First-principles data

r2SCAN + SOC gives the Ni-Rh-Pt compound NiRhPt6 (space group P4/mmm) a magnetic anisotropy energy density of -3.14 MJ/m³, a MAE of -1.2 meV per magnetic atom and a spin contribution to the magnetization of 0.42 T.
r2SCAN+U predicts that KFePdO4 (space group P2/m) has a mean atoms-in-molecules (AIM) charge on K of 0.87 e, a mean atoms-in-molecules (AIM) charge on Fe of 1.91 e, a mean atoms-in-molecules (AIM) charge on Pd of 1.44 e and a mean atoms-in-molecules (AIM) charge on O of -1.05 e.
HSE predicts that Cu3(SeO3)2F2 (space group C2/m) has a calculated minimum direct band gap of 3.73 eV.
r²SCAN predicts that Ni2IrPd (space group P4/mmm) has a net spin moment of 0.00 Bohr magnetons per atom.
r²SCAN gives the La-Au-Sn compound La2Au15Sn2 (space group R-3m) a number of electrons in occupied 5d states per La atom of 2.0, a barycentre of the filled part of the La 5d band referenced to the Fermi energy of -3.23 eV, a number of electrons in occupied 4f states per La atom of 0.2, a barycentre of the filled part of the La 4f band referenced to the Fermi energy of -2.55 eV, a number of electrons in occupied 5d states per Au atom of 9.7 and a barycentre of the filled part of the Au 5d band referenced to the Fermi energy of -4.57 eV.
r2SCAN+rVV10 gives C11H17CdCl2N3 (space group P-1) a hole eff. mass (20° from [110]) of 7.8 mₑ and a hole eff. mass (11° from [1−10]) of 9.9 mₑ.
r²SCAN gives the Ti-Mo-In compound Ti3Mo2In (space group P4/mmm) a mean interband ε″ (800–2500 nm) of 33.
HSE gives Ba3H6In2O18P6 (space group R-3) a calculated minimum direct band gap of 7.10 eV and a calculated band gap including spin-orbit coupling of 6.94 eV.
r2SCAN+rVV10 predicts that LaSBr (lanthanum sulfobromide) (space group P21/c) has a me* (DOS) of 2.5 mₑ, an effective density of states in the conduction band at 300 K of 9.9e+19 cm⁻³, an energy difference between the first and second conduction bands of 0.18 eV, an effective mass (holes) of 1.3 mₑ, a DOS effective mass m*_DOS (holes) of 5.4 mₑ and an effective density of states at the valence band edge at 300 K of 3.1e+20 cm⁻³.
r²SCAN gives silver manganese chromium sulfide (Ag3MnCr8S16) (space group R3m) a G-modulus of 24.5 GPa, a Young modulus of 67.3 GPa, a Poisson ratio of 0.37, a volumetric mass density of 4.17 g/cm^3, a K of 87.5 GPa and a universal elastic anisotropy (AU) of 0.30.
r2SCAN+U gives SrMn4Cm3O12 (space group Pm) a Mn-site μ_spin magnitude (incl. SOC) of 3.31 μB, a magnitude of the Cm spin magnetic moment with spin-orbit coupling of 6.24 μB and a net spin magnetic moment including spin–orbit interaction of 5.51 μB per formula unit.
r²SCAN predicts that the Ca-Pd-In compound Ca6PdIn3 (space group P21/m) has a ρλ figure of merit along the worst transport axis of 93.3 ×10⁻¹⁶ Ω m².
r²SCAN gives lanthanum palladium silicide (La4Pd3Si) (space group Pmm2) (remark: metallic, and in good metals electrons carry most of the heat) a bulk modulus divided by modulus of rigidity of 3.87, a longitudinal acoustic velocity of 3.53 km/s, a transverse elastic wave velocity vt of 1.55 km/s, an average acoustic velocity of 1.75 km/s, a θD of 176 K and a minimum lattice thermal conductivity of 0.42 W/m-K.
r²SCAN gives the Y-Sc-Mg-Pd compound YScMg2Pd4 (space group R-3m) an interband imaginary permittivity ε″ at 0.5 eV of 91, an interband imaginary permittivity ε″ at 0.75 eV of 23, an interband imaginary permittivity ε″ at 1 eV of 8.6, an interband imaginary permittivity ε″ at 1.25 eV of 4.4, an interband imaginary permittivity ε″ at 1.5 eV of 2.9 and an interband imaginary permittivity ε″ at 2 eV of 6.4.
r²SCAN predicts that the Mn-Pd-Au compound MnPd2Au (space group P4/mmm) has a density of states at the Fermi energy including spin-orbit interaction of 0.33 per eV per atom.
r²SCAN predicts that ordered Ni3Ga0.75Al0.25 (space group P4/mmm) has an aluminum site moment of -0.03 μB.